Compound & Space group & Theory & Result \\
\hline
Ag$_3$Sb$_2$F$_{18}$ & P2$_1$/c & r2SCAN+rVV10 & mean Ag Bader volume 14.0 Å^3; mean Sb Bader volume 8.2 Å^3; mean F Bader volume 14.0 Å^3 \\
YZrRh & Pmmn & DFT (r2SCAN) & mean Y Bader volume 17.0 Å^3; mean Zr Bader volume 19.3 Å^3; mean Rh Bader volume 30.7 Å^3 \\